With rev-vdW-DF2, we obtain for the band of the Si-O stretch of OH bonded to Hf and Si (one mode per cell) at the reacting site after the step Hf-O-H* + SiH3(NiPr2) → Hf-O-SiH3* + HNiPr2 (earlier: HfCl4 binds at O-H and loses Cl as HCl, then H2O replaces the grafted group's Cl with OH, releasing HCl (three times)) on α-cristobalite SiO2(101) with 4.9 single silanols per nm² (1.6 nm² cell) (remark: such values missed their lab check in r2SCAN+rVV10; the product may have lower forms) a harmonic vibrational wavenumber ν̃ of 822 cm^-1.